First-principles data

Formula & Symmetry & Method & Result & observed \\
\hline
orthorhombic Ir-Au-In compound IrAuIn$_{2}$ & No. 47 & SOGGA & volume 18 A^3/atom & - \\
orthorhombic AsLa$_{2}$Se & No. 59 & GGA-PBEsol & bulk modulus B$_{0}$ 75 GPa & - \\
rhombohedral potassium yttrium telluride (KYTe$_{2}$) & No. 160 & PBEsol on HSE06 bands + SOC & isotropic average of the electron mobility at T = 300 K 25.37 cm² V⁻¹ s⁻¹; electron mobility perpendicular to the c axis at 300 K 31.45 cm² V⁻¹ s⁻¹; electron mobility parallel to c at 300 K 13.22 cm² V⁻¹ s⁻¹; directionally averaged hole mobility at 300 K 43.06 cm² V⁻¹ s⁻¹; hole mobility in the ab plane at 300 K 62.63 cm² V⁻¹ s⁻¹; hole mobility along the c axis at 300 K 3.915 cm² V⁻¹ s⁻¹ & - \\
LaSF & P63/mmc & DD-RSH-CAM+SOC & computed band gap 3.5 eV & LaSF (tetragonal, PbFCl type, P4/nmm): optical gap 3.0 eV (diffuse reflectance) \\